First-principles data

At the HSE06 level, the neutral V_Te defect in In5Bi2Te in Fmm2 (32-atom supercell, referenced to the pure elements) (remark: doubtful: it includes the strain energy of another functional's geometry) shows an energy of formation of 1.6 eV.
At the PBEsol level, the neutral Pd_Co defect in CoPdGe4 in R-3m (24-atom supercell, referenced to the pure elements) (remark: doubtful: it relaxed to a cell whose proportions differ from the given one's by over 8%) shows an energy of formation of 0.1 eV.
According to SevenNet-0 (machine-learned potential), a neutral Mo vacancy (site 3 of 3) in Mo3VS5Se3 in P3m1 (36-atom cell, from the pure elements) (remark: doubtful: it includes the strain energy of another functional's geometry) has an energy of formation of 4.3 eV.
According to HSE06, a neutral Cu interstitial in K4RhO5 in I4 (30-atom cell, from the pure elements) (remark: doubtful: it includes the strain energy of another functional's geometry) has an energy of formation of 0.6 eV.
At the r²SCAN+rVV10 level, the neutral V_W defect (next to 6 Se) in W2MoSe2Te4 in P3m1 (36-atom supercell, referenced to the pure elements) shows an energy of formation of 4.4 eV.
According to GAM, the neutral Te_Cd defect (site 2 of 4) in Cd4Zn4Se7Te in Pm (32-atom supercell, referenced to the pure elements) (remark: doubtful: it includes the strain energy of another functional's geometry) has an energy of formation of 2.9 eV.
At the r2SCAN level, the neutral V_Sc defect in ScFeGe in P4/nmm (24-atom supercell, referenced to the pure elements) shows an energy of formation of 3.2 eV.
According to r²SCAN+SOC, a neutral Sn interstitial in ZnSn2 in Fm-3m (24-atom cell, Sn-rich) (remark: doubtful) has an energy of formation of 2.0 eV.
At the r²SCAN+SOC level, the neutral V_Bi defect in Sr4Bi2Sb in I-42d (28-atom supercell, referenced to the pure elements) (remark: doubtful: it includes the strain energy of another functional's geometry) shows an energy of formation of 1.2 eV.
According to SevenNet-l3i5 (machine-learned potential), the neutral Al_Sc defect (next to 8 Al) in Sc4AgAl3 in Pmmm (32-atom supercell, referenced to the pure elements) has an energy of formation of 0.5 eV.
According to PBEsol, the neutral V_Pb defect (site 1 of 4) in Pb7STe6 in P-1 (28-atom supercell, referenced to the pure elements) has an energy of formation of 2.0 eV.
At the MACE-MPA-0 (machine-learned potential) level, the neutral V_Be defect in beryllium dihydride in I-42d (48-atom host supercell, Be-rich regime) shows an energy of formation of 2.6 eV.